{"compound": "K2Th2S5", "space_group": "Cmce", "method": "r2SCAN+rVV10", "E_f [eV per atom]": -2.08}
{"compound": "CrCmTeO₆", "space_group": "P3̄1c", "method": "r2SCAN+U", "E_hull [meV atom⁻¹]": 0.0, "crystal density [g cm⁻³]": 7.47, "total magnetic moment [μB per formula unit]": 4, "energy of formation including the spin-orbit interaction [eV per atom]": -2.303}